Computed values

rev-vdW-DF2+SOC run on 1T-VTe2 (P-3m1), +0.5% uniaxial strain along [0001] finished: net magnetic moment = 0.25 μB/atom
rVV10 run on GeBi2Sb2Te7 (#164) (remark: doubtful: the gap is so narrow that the bands may be inverted) finished: mean electron effective mass = 0.10 m_e
r2SCAN meta-GGA run on Ga4BP5 (#119) finished: mean electron effective mass = 0.36 m_e
DFT (PBEsol) run on Fe2Nb (#227), at the lattice parameters of LuFe2 finished: calculated band gap = 0.00 eV